First-principles data

aqueous cleavage of the Si-Si bond of SiH(OSiH3)2-SiH3 (a cluster model of silicon's native oxide) by HF2⁻ with NH4⁺, 3 extra explicit H2O, [preassociated etchant] = 1 M, associative mechanism / ωB97M-V/C-PCM//B3LYP-D4 (remark: this method missed its lab check; the change with temperature is unreliable; B3LYP-D4 and ωB97M-V disagree, so the saddle may be misplaced) / log10 of the Eyring rate per bond in s⁻¹ (80 °C, 1 mol/L of preassociated etchant): -0.7
F⁻-mediated scission of the Si–O bond of Si(CH2NH2)(OH)2-OSiH3, a cluster model of a low-κ film or a silane monolayer, in water, 1 M etchant, 3 more waters treated explicitly, associative channel / ωB97M-V/C-PCM//B3LYP-D4 (remark: this method missed its lab check; the change with temperature is unreliable) / log10 of the Eyring rate per bond in s⁻¹ (80 °C, 1 mol/L of etchant): 3.0
reaction Si(OH)3-OAl(OH)2(H2O) + HF (aqueous Si–O cleavage, Al silicate cluster model), 1 M etchant, 3 more waters treated explicitly, associative channel / ωB97M-V/C-PCM//B3LYP-D4 (remark: this method missed its lab check; the change with temperature is unreliable; the metal has fewer neighbors than in many solids, so may react far more easily than its film; the metal may hold too few waters; forms with a further bridge, which can be much lower, were left out) / log10 of the Eyring rate per bond in s⁻¹ (80 °C, 1 mol/L of etchant): 4.7
Si–Si bond rupture on H₂O attack in aqueous medium (silicon represented by the cluster Si(OH)3–SiH2SiH3), associative pathway in pure water, 3 extra explicit H2O / r2SCAN-D4/SMD//B3LYP-D4 (remark: this method missed its lab check; the change with temperature is unreliable) / log10 of the Eyring rate per bond in s⁻¹ (80 °C, in pure water): -0.5 / log10 of the Eyring rate per bond in s⁻¹ (160 °C, in pure water): 0.3
aqueous oxidation of the Si-As bond of SiH2(OH)-AsH2 (a cluster model of arsenic-doped silicon) by H2SO5, stepwise oxidation mechanism, with 3 additional explicit waters, etchant as a preformed complex at 1 M / LC-ωPBE-D3(BJ)/SMD//B3LYP-D4 (remark: this method missed its lab check; the change with temperature is unreliable; B3LYP-D4 and ωB97M-V disagree, so the saddle may be misplaced) / log10 of the Eyring rate per bond in s⁻¹ (80 °C, 1 mol/L of preassociated etchant): -3.4 / log10 of the Eyring rate per bond in s⁻¹ (130 °C, 1 mol/L of preassociated etchant): -2.4
H2O2/HF oxidation of the Ge-Ge bond in GeH2(GeH3)-GeH3, a cluster model of germanium, in water, 1 mol dm⁻³ preassociated etchant, 3 further water molecules treated explicitly, oxidation in one elementary step / r2SCAN-D4/SMD//B3LYP-D4 (remark: this method missed its lab check; B3LYP-D4 and ωB97M-V disagree, so the saddle may be misplaced; ωB97M-V's barriers for Ge and SiGe are far above those from measured etch rates) / log10 of the Eyring rate per bond in s⁻¹ (25 °C, 1 mol/L of preassociated etchant): -4.9
aqueous In(OH)2(H2O)-NH2 + H3PO4 reaction (In–N cleavage, InN cluster model), with 3 extra explicit water molecules and 1 M etchant, route where the new group first attaches to the metal / ωB97M-V/C-PCM//B3LYP-D4 (remark: this method missed its lab check; the change with temperature is unreliable; the metal has fewer neighbors than in many solids, so may react far more easily than its film; the metal may hold too few waters; ωB97M-V's barriers on metals are below measured ones) / log10 of the Eyring rate per bond in s⁻¹ (80 °C, 1 mol/L of etchant): 4.8 / log10 of the Eyring rate per bond in s⁻¹ (160 °C, 1 mol/L of etchant): 6.5
the aqueous cleavage of the In-N bond of InCl2(H2O)-NHIn(OH)2(H2O) (a cluster model of InN) by H2O2 (keeping its O-O bond), 3 further explicit waters, etchant at 1 mol/L, a path on which the metal first binds the new group / r2SCAN-D4/SMD//B3LYP-D4 (remark: this method missed its lab check; the change with temperature is unreliable; the metal has fewer neighbors than in many solids, so may react far more easily than its film; the metal may hold too few waters; ωB97M-V's barriers on metals are below measured ones; forms with a further bridge, which can be much lower, were left out) / log10 of the Eyring rate per bond in s⁻¹ (80 °C, 1 mol/L of etchant): 4.1
the aqueous cleavage of the Si-O bond of Si(OH)3-OH by water (helped by NH3), 3 further explicit waters, etchant at 1 mol/L, associative path / DLPNO-CCSD(T)/CBS//B3LYP-D4 plus ωB97M-V/SMD solvation (remark: this method missed its lab check; the change with temperature is unreliable) / log10 of the Eyring rate per bond in s⁻¹ (80 °C, 1 mol/L of etchant): 1.7
the aqueous cleavage of the B-O bond of B(OH)F-OSi(OH)3 (a cluster model of borosilicate glass) by two HF, 3 further explicit waters, etchant at 1 mol/L, its parts already together, associative path / PBE0-D3(BJ)/SMD//B3LYP-D4 (remark: this method missed its lab check; the change with temperature is unreliable; rough, as its top isn't a saddle; a lower path may exist) / log10 of the Eyring rate per bond in s⁻¹ (80 °C, 1 mol/L of preassociated etchant): 5.1
aqueous cleavage of the Si-O bond of Si(OH)3-OH by water (helped by F⁻), 1 M etchant, 3 more waters treated explicitly, associative channel / DLPNO-CCSD(T)/CBS//B3LYP-D4 plus ωB97M-V/SMD solvation (remark: this method missed its lab check; the change with temperature is unreliable) / log10 of the Eyring rate per bond in s⁻¹ (80 °C, 1 mol/L of etchant): -2.4
aqueous cleavage of the Si-Si bond of SiH(NH2)2-SiH3 (a cluster model of silicon-rich nitride) by water, associative pathway in pure water, 3 extra explicit H2O / PBE0-D3(BJ)/SMD//B3LYP-D4 (remark: this method missed its lab check; the change with temperature is unreliable) / log10 of the Eyring rate per bond in s⁻¹ (80 °C, in pure water): 1.9 / log10 of the Eyring rate per bond in s⁻¹ (160 °C, in pure water): 2.4